Computed values

| Crystal | Space group | Theory | Result |
|---|---|---|---|
| Fr3CrF6 | Fm-3m | r²SCAN+U | n(Cr 3d) per atom summed over filled states 3.9; barycentre of the filled part of the Cr 3d band referenced to the valence band edge Ev -1.85 eV; n(F 2p) per atom summed over filled states 5.7; barycentre of the filled part of the F 2p band referenced to the valence band edge Ev -3.28 eV |
| AcTh2GeN5 | I4/mcm | DFT (r2SCAN) | n(Th 5f) per atom summed over filled states 0.7; barycentre of the filled part of the Th 5f band referenced to the valence band edge Ev -1.71 eV; n(Ge 4s) per atom summed over filled states 0.8; barycentre of the filled part of the Ge 4s band referenced to the valence band edge Ev -9.87 eV; n(Ge 4p) per atom summed over filled states 1.1; barycentre of the filled part of the Ge 4p band referenced to the valence band edge Ev -4.00 eV |
| SrNiAsH | P4/nmm | DFT (r2SCAN) | n(H 1s) per atom summed over filled states 1.6; centroid of the occupied H 1s PDOS (EF = 0) -3.19 eV |
| C16H11AgN4O3 | P-1 | r²SCAN+rVV10 | n(Ag 4d) per atom summed over filled states 9.8; barycentre of the filled part of the Ag 4d band referenced to the valence band edge Ev -2.12 eV; n(C 2p) per atom summed over filled states 2.6; barycentre of the filled part of the C 2p band referenced to the valence band edge Ev -5.43 eV; n(O 2p) per atom summed over filled states 4.5; barycentre of the filled part of the O 2p band referenced to the valence band edge Ev -3.55 eV |
| Ca2Au3Sn2 | R-3m | DFT (r2SCAN) | n(Au 5d) per atom summed over filled states 9.7; centroid of the occupied Au 5d PDOS (EF = 0) -4.75 eV; n(Sn 5s) per atom summed over filled states 1.7; centroid of the occupied Sn 5s PDOS (EF = 0) -7.49 eV; n(Sn 5p) per atom summed over filled states 3.4; centroid of the occupied Sn 5p PDOS (EF = 0) -2.81 eV |
| TiNbCAs | P-6m2 | DFT (r2SCAN) | n(Ti 3d) per atom summed over filled states 2.8; centroid of the occupied Ti 3d PDOS (EF = 0) -2.68 eV; n(Nb 4d) per atom summed over filled states 4.1; n(C 2p) per atom summed over filled states 3.3; centroid of the occupied C 2p PDOS (EF = 0) -3.88 eV; n(As 4s) per atom summed over filled states 1.5 |
| La3Rh2In3Ge | P-62m | DFT (r2SCAN) | n(Ge 4p) per atom summed over filled states 2.8; centroid of the occupied Ge 4p PDOS (EF = 0) -3.23 eV |
| NbMnNi14 | P4/mmm | DFT (r2SCAN) | n(Nb 4d) per atom summed over filled states 4.4; centroid of the occupied Nb 4d PDOS (EF = 0) -3.60 eV; n(Mn 3d) per atom summed over filled states 5.6; centroid of the occupied Mn 3d PDOS (EF = 0) -2.77 eV; n(Ni 3d) per atom summed over filled states 8.8; centroid of the occupied Ni 3d PDOS (EF = 0) -2.25 eV |
| Pt2MnGe | Cmcm | DFT (r2SCAN) | n(Ge 4p) per atom summed over filled states 2.9; centroid of the occupied Ge 4p PDOS (EF = 0) -4.95 eV |
| MgZn10In | Pmmm | DFT (r2SCAN) | n(Zn 3d) per atom summed over filled states 10; centroid of the occupied Zn 3d PDOS (EF = 0) -8.08 eV; n(In 5s) per atom summed over filled states 1.8; centroid of the occupied In 5s PDOS (EF = 0) -5.15 eV; n(In 5p) per atom summed over filled states 2.9; centroid of the occupied In 5p PDOS (EF = 0) -3.63 eV |
| Rb3MgHg2F9 | P-3m1 | DFT (r2SCAN) | n(Rb 4p) per atom summed over filled states 6.0; barycentre of the filled part of the Rb 4p band referenced to the valence band edge Ev -8.30 eV; n(Hg 5d) per atom summed over filled states 9.9; barycentre of the filled part of the Hg 5d band referenced to the valence band edge Ev -3.99 eV; n(F 2p) per atom summed over filled states 5.8; barycentre of the filled part of the F 2p band referenced to the valence band edge Ev -2.35 eV |
| NbNi3Pt4 | I4/mmm | DFT (r2SCAN) | n(Nb 4d) per atom summed over filled states 4.1; centroid of the occupied Nb 4d PDOS (EF = 0) -3.84 eV; n(Ni 3d) per atom summed over filled states 8.8; centroid of the occupied Ni 3d PDOS (EF = 0) -1.81 eV; n(Pt 5d) per atom summed over filled states 8.9; centroid of the occupied Pt 5d PDOS (EF = 0) -3.99 eV |
| Zr4Ni | P-1 | DFT (r2SCAN) | n(Zr 4d) per atom summed over filled states 3.1; centroid of the occupied Zr 4d PDOS (EF = 0) -1.52 eV; n(Ni 3d) per atom summed over filled states 8.8; centroid of the occupied Ni 3d PDOS (EF = 0) -2.33 eV |
| Y4Pt3Zn | Imm2 | DFT (r2SCAN) | n(Y 4d) per atom summed over filled states 2.0; centroid of the occupied Y 4d PDOS (EF = 0) -2.40 eV; n(Pt 5d) per atom summed over filled states 9.1; centroid of the occupied Pt 5d PDOS (EF = 0) -3.51 eV; n(Zn 3d) per atom summed over filled states 9.9; centroid of the occupied Zn 3d PDOS (EF = 0) -7.42 eV |
| K2LiNpSe4 | P2/m | r²SCAN+rVV10 | n(K 3p) per atom summed over filled states 6.0; barycentre of the filled part of the K 3p band referenced to the valence band edge Ev -13.38 eV; n(Np 6d) per atom summed over filled states 2.5; n(Np 5f) per atom summed over filled states 3.9; barycentre of the filled part of the Np 5f band referenced to the valence band edge Ev -1.03 eV; n(Se 4p) per atom summed over filled states 4.7 |
| Tl4PdP2S8 | P-1 | r²SCAN+rVV10 | n(S 3p) per atom summed over filled states 4.5; barycentre of the filled part of the S 3p band referenced to the valence band edge Ev -2.65 eV |
| CaAg2F12 | P-4m2 | r²SCAN+rVV10 | n(Ag 4d) per atom summed over filled states 8.3; barycentre of the filled part of the Ag 4d band referenced to the valence band edge Ev -5.42 eV; n(F 2p) per atom summed over filled states 5.5; barycentre of the filled part of the F 2p band referenced to the valence band edge Ev -1.69 eV |
| ilmenite AgSbO3 | R-3 | DFT (r2SCAN) | n(Ag 4d) per atom summed over filled states 9.9; barycentre of the filled part of the Ag 4d band referenced to the valence band edge Ev -1.34 eV; n(Sb 5s) per atom summed over filled states 0.7; barycentre of the filled part of the Sb 5s band referenced to the valence band edge Ev -8.90 eV; n(Sb 5p) per atom summed over filled states 1.1; barycentre of the filled part of the Sb 5p band referenced to the valence band edge Ev -5.51 eV |
| La2NiTiS5 | Cmc2_1 | DFT (r2SCAN) | n(La 5d) per atom summed over filled states 1.8; n(La 4f) per atom summed over filled states 0.2; centroid of the occupied La 4f PDOS (EF = 0) -2.64 eV; n(Ni 3d) per atom summed over filled states 8.8; centroid of the occupied Ni 3d PDOS (EF = 0) -1.70 eV; n(Ti 3d) per atom summed over filled states 2.7 |
| KCaCeBr6 | P-31c | r²SCAN+U | n(K 3p) per atom summed over filled states 6.0; barycentre of the filled part of the K 3p band referenced to the valence band edge Ev -13.08 eV; n(Ce 5d) per atom summed over filled states 1.6; n(Ce 4f) per atom summed over filled states 1.2; barycentre of the filled part of the Ce 4f band referenced to the valence band edge Ev -0.14 eV; n(Br 4p) per atom summed over filled states 5.6 |
| TiRh2Pt5 | Pbam | DFT (r2SCAN) | n(Ti 3d) per atom summed over filled states 2.7; centroid of the occupied Ti 3d PDOS (EF = 0) -2.85 eV; n(Rh 4d) per atom summed over filled states 8.3; centroid of the occupied Rh 4d PDOS (EF = 0) -2.65 eV; n(Pt 5d) per atom summed over filled states 8.9; centroid of the occupied Pt 5d PDOS (EF = 0) -3.73 eV |
| C28H28Br2Cd2N4O10 | P-1 | r²SCAN+rVV10 | n(C 2p) per atom summed over filled states 2.7; barycentre of the filled part of the C 2p band referenced to the valence band edge Ev -5.05 eV; n(O 2p) per atom summed over filled states 4.8; barycentre of the filled part of the O 2p band referenced to the valence band edge Ev -3.47 eV; n(Br 4p) per atom summed over filled states 5.1; barycentre of the filled part of the Br 4p band referenced to the valence band edge Ev -2.60 eV |
| TaRhPtCu | I-4m2 | DFT (r2SCAN) | n(Ta 5d) per atom summed over filled states 3.9; centroid of the occupied Ta 5d PDOS (EF = 0) -3.38 eV; n(Rh 4d) per atom summed over filled states 8.3; centroid of the occupied Rh 4d PDOS (EF = 0) -2.90 eV; n(Pt 5d) per atom summed over filled states 8.9; centroid of the occupied Pt 5d PDOS (EF = 0) -4.25 eV |
| K2RuOs3O12 | C2 | DFT (r2SCAN) | n(O 2p) per atom summed over filled states 4.8; centroid of the occupied O 2p PDOS (EF = 0) -4.37 eV |
| Mg2SnO4 | Pbam | DFT (r2SCAN) | n(Sn 5s) per atom summed over filled states 0.6; barycentre of the filled part of the Sn 5s band referenced to the valence band edge Ev -5.98 eV; n(Sn 5p) per atom summed over filled states 0.9; barycentre of the filled part of the Sn 5p band referenced to the valence band edge Ev -3.47 eV; n(O 2p) per atom summed over filled states 5.3; barycentre of the filled part of the O 2p band referenced to the valence band edge Ev -1.91 eV |
| Ba2Pd6ZnIn | R-3 | DFT (r2SCAN) | n(Ba 5p) per atom summed over filled states 6.0; centroid of the occupied Ba 5p PDOS (EF = 0) -13.89 eV; n(Pd 4d) per atom summed over filled states 9.5; centroid of the occupied Pd 4d PDOS (EF = 0) -2.63 eV; n(Zn 3d) per atom summed over filled states 10; centroid of the occupied Zn 3d PDOS (EF = 0) -7.18 eV |
| Ta3GaB2 | P6_3/mmc | DFT (r2SCAN) | n(B 2p) per atom summed over filled states 2.5; centroid of the occupied B 2p PDOS (EF = 0) -3.20 eV |
| Ca2ZnBiSb | Cmc21 | r²SCAN+rVV10 | n(Sb 5s) per atom summed over filled states 1.8; barycentre of the filled part of the Sb 5s band referenced to the valence band edge Ev -9.57 eV; n(Sb 5p) per atom summed over filled states 4.8; barycentre of the filled part of the Sb 5p band referenced to the valence band edge Ev -2.49 eV |
| Ta3Mn | Immm | DFT (r2SCAN) | n(Ta 5d) per atom summed over filled states 4.0; centroid of the occupied Ta 5d PDOS (EF = 0) -2.22 eV; n(Mn 3d) per atom summed over filled states 5.9; centroid of the occupied Mn 3d PDOS (EF = 0) -1.65 eV |
| ordered CaCu2As1.5P0.5 | P-4m2 | DFT (r2SCAN) | n(P 3p) per atom summed over filled states 4.0; centroid of the occupied P 3p PDOS (EF = 0) -4.01 eV |
| Sc3Hf | Pmm2 | DFT (r2SCAN) | n(Sc 3d) per atom summed over filled states 1.8; centroid of the occupied Sc 3d PDOS (EF = 0) -0.95 eV; n(Hf 5d) per atom summed over filled states 3.2; centroid of the occupied Hf 5d PDOS (EF = 0) -1.02 eV |
| Mg2In12Sn5 | C2/m | DFT (r2SCAN) | n(In 5s) per atom summed over filled states 1.3; centroid of the occupied In 5s PDOS (EF = 0) -5.07 eV; n(In 5p) per atom summed over filled states 1.9; centroid of the occupied In 5p PDOS (EF = 0) -3.35 eV; n(Sn 5s) per atom summed over filled states 1.5; centroid of the occupied Sn 5s PDOS (EF = 0) -6.79 eV |